DFT results

[r²SCAN+rVV10] bare Si(100) p(2×2) surface with tilted dimers, Cl atom (bonded to Si, and to Si of the surface) of intact adsorbed SiMe3Cl, adsorbed at an areal density of 0.85/nm² (remark: at best metastable, as a reacted form is lower): d_Cl-Si = 2.17 angstrom, bond length between adsorbate Cl and surface Si = 2.44 angstrom, vertical distance above the highest heavy atom of the adsorbate-free surface = 1.5 angstrom